DFT results

zirconium niobium nitride (Zr2NbN3) (No. 164), (10-10)-oriented surface, slab thickness = 5.5 Å by DFT (PBEsol) -> surface formation energy 2.66 J/m^2
Al2BAs3 (P3m1) by DFT (PBEsol) -> average volume per atom 19.8 Å^3/atom
GaInAsSb (No. 156) by DFT (LDA) -> D(E) averaged from about 0.4 eV below to about 0.4 eV above EF 0.141 states/eV per atom
Zn2NCl (No. 160), ultrathin sheet, number of layers: 1 by PET-OMAD-S+D3(BJ) (machine-learned potential) -> formation energy per atom -0.27 eV/atom